With PBE, we obtain for orthorhombic BaAsBr (space group Pnma) a calculated band gap of 0.2 eV.